Calculated properties

crystal	system	functional	remark	result
a free-standing (110) film of 2 cation layers cut from rutile (P42/mnm) TiO2	bare	r²SCAN on r²SCAN+rVV10 geometries	not checked against measurements	surface energy (mean of both faces) 0.50 J m⁻²; absolute difference in E_vac between the top and bottom surfaces 0.00 eV
freestanding (001)-oriented antipolar Pbca Hf₀.₅Zr₀.₅O₂ thin film with a thickness of 6 cation layers	indexed on a 10.0 × 5.2 × 5.1 Å cell, Hf and Zr in alternate planes, with 5 H2O taken up on each face per 53 Å² cell	r²SCAN on r²SCAN+rVV10 geometries	the same calculation in r2SCAN+rVV10 missed its lab check	surface energy (mean of both faces, relative to the crystal and free H2O at 0 K) -0.40 J m⁻²; ΔE_ads per H₂O vs. the bare slab (exothermic if negative) -1.492 eV
M-phase (P21/c) HfO₂ (010) film with 4 layers of metal ions and vacuum on both sides	bare	PBEsol on r²SCAN+rVV10 geometries	not checked against measurements; it may have no barrier to the lower form; only metastable	surface energy (mean of both faces) 2.08 J m⁻²; energy above the bulk monoclinic (P21/c) polymorph 854.3 meV per cation; absolute difference in E_vac between the top and bottom surfaces 0.01 eV
free-standing α-Ga₂O₃(112̄0) slab (corundum, R3̄c) with 2 cation layers	indexed on a 5.0 × 5.0 × 13.4 Å cell, bare	one-shot HSE06 on r²SCAN+rVV10 orbitals and geometries	not checked against measurements; it may have no barrier to the lower form; only metastable	surface energy (mean of both faces) 1.47 J m⁻²; energy relative to the bulk β (C2/m) phase 957.9 meV per cation